- Rh (Fm-3m), interstitial N (N(i)) diffusion: r2SCAN+rVV10 + harmonic transition-state theory on rescaled r2SCAN geometries and vibrations (remark: the same calculation in r2SCAN missed its lab check on diffusivities) log10 of the diffusion coefficient in m²/s at 100 °C -23.7, log10 of the diffusion coefficient in m²/s at 400 °C -15.9, log10 of the diffusion coefficient in m²/s at 800 °C -12.3, effective activation energy of diffusivity, −kB d(ln D)/d(1/T), at 400 °C 1.28 eV, log10 of the diffusion pre-exponential factor D0 (m²/s) at 400 °C -6.3
- gas-phase dissociative ionization e⁻ + Mo(PhEt)(CO)3 → Mo(CO)3⁺ + PhEt + 2 e⁻, PhEt: ethylbenzene: PBE0-D3(BJ)//ωB97X-D3(BJ) (remark: not checked against measurements) thermochemical onset at 0 K 10.77 eV
- a-SiO2 (4.1 Si-CH3/nm²), etch step (*O)3Si(CH3) + HCl(g) → (*O)3SiCl + CH4(g) (HCl replacing CH3), Si center with bond distances of 1.62, 1.64 and 1.67 Å to O and 1.85 Å to C before reaction, 1.85 Å bond cleaved, 1.45 nm² simulation cell: transition-state theory on HSE06-D3(BJ)//r2SCAN+rVV10 with a CCSD(T) cluster correction (remark: r2SCAN+rVV10 missed its lab check on barriers; may include the release of crowding strain; one patch of a glass that a learned potential made; one site of one small amorphous model) base-10 logarithm of the reaction rate in s⁻¹ per unoccupied site, starting from the gaseous reactant at 1 Torr and 25 °C -30.4, base-10 logarithm of the reaction rate in s⁻¹ per unoccupied site, starting from the gaseous reactant at 1 Torr and 250 °C -16.2, base-10 logarithm of the reaction rate in s⁻¹ per unoccupied site, starting from the gaseous reactant at 1 Torr and 600 °C -8.6, log base 10 of the per-second reaction rate constant of the adsorbed species at 25 °C -25.4, log base 10 of the per-second reaction rate constant of the adsorbed species at 250 °C -9.5, log base 10 of the per-second reaction rate constant of the adsorbed species at 600 °C -1.1
- 180° domain wall on (10-10) in wurtzite-type GaN containing a N vacancy, IDB* zigzag wall, q = +1, 99 Å² of wall per defect: LDA on r2SCAN+rVV10 geometries (remark: not checked against measurements; uncorrected for its images' field, which can attract the wall) defect–wall interaction energy, with attraction counted as positive 0.251 eV, absolute difference in defect energy between the two domains 0.000 eV
- gas-phase reaction e + IrCl(CO) → Ir(CO) + Cl⁺ + 2e: CCSD(T)//ωB97X-D3(BJ) (remark: not checked against measurements) thermochemical onset at 0 K 16.19 eV
- an isolated pair of neutral F and Cd atoms, lowest electronic state found, relative to the separate atoms: scalar-relativistic ωB97M-V (remark: not checked against measurements) energy relative to the separated atoms at R = 1.1 Å 41.48 eV, energy relative to the separated atoms at R = 1.2 Å 24.54 eV, energy relative to the separated atoms at R = 1.3 Å 13.66 eV, energy relative to the separated atoms at R = 1.4 Å 6.785 eV, energy relative to the separated atoms at R = 1.5 Å 2.545 eV, energy relative to the separated atoms at R = 1.6 Å 0.001 eV
- fluorinated rutile GeO2(110), with 5.6 terminal F and 5.6 bridging F per nm², band of the Ge-F stretch of F bonded to Ge (6 modes per cell), 1.1 nm² cell: r2SCAN+rVV10 (remark: such values missed their lab check in r2SCAN+rVV10) intensity-weighted band center in the harmonic approximation 747 cm-1
- beta-SiC, Na(Si) defect, 1×10^20 uncharged defects per cm³, each with 3 unpaired electrons: PBEsol (partly with r2SCAN force constants) + T-matrix and Boltzmann transport (remark: the same calculation in r2SCAN missed its lab check; leaves out scattering by the defect's spin or reorientation; may not be converged in the phonon mesh; the change in the bonds probably reaches beyond the atoms calculated; from a small supercell, whose images affect the defect strongly) κL reduction at 300 K 58 %, additional thermal resistivity at 300 K 2.9 m K/kW
- one additional K atom in an amorphous SiO2 network carrying one OH group per six Si atoms, EF = Eg/2 above the VBM: DD-PBE0 on r2SCAN geometries (remark: not checked against measurements; the glass is a bond-switching model) thermodynamically stable charge state 1 e
- fcc Al(111)/Ta-terminated rocksalt TaN(111)/fcc Al(111) heterostructure with a TaN thickness of 7 atomic planes, lowest layer named first, shared in-plane supercell holding 16:13:16 surface cells, peak strain 0.5%, angle between close-packed rows across the lower interface 14°, across the upper 14°, metal on both sides oriented alike: LAK + Landauer transport (remark: the same calculation in r2SCAN missed its lab check on sharp joins of pure metals; an idealized interface; a lower structure may exist) specific resistance 3.06 fΩ m², mean probability of electron backscattering at the interface 81.0 %, G/A (Landauer) 0.2644 ×10¹⁵ S/m²
- fluorinated (-111) face of monoclinic-phase HfO2 carrying 18.3 fluorine atoms per square nanometer, C atom (bonded to 2 H, O and C) of intact adsorbed EtOH, at a coverage of 0.76/nm²: HSE06 ΔSCF on r2SCAN+rVV10 geometries (remark: not checked against measurements; the surface is metastable, as it has a lower form; a bond of the surface opens) core-level C 1s binding-energy shift (relative to C bonded to 2 H, O and C in gaseous EtOH) 0.59 eV
- bare molybdenum(110), reaction SiMe2(nBu)(NMe2) → C8H20NSi* + H* (by C-H scission; SiMe2(nBu)(NMe2) = butyl(dimethylamino)dimethylsilane), 1.12 nm² periodic slab model: r2SCAN+rVV10 (remark: crowded by its periodic images) q_Bader of the reacting Mo atom at the transition state 0.23 e, q_Bader of the reacting C atom at the transition state -1.03 e, q_Bader of the reacting H atom at the transition state -0.17 e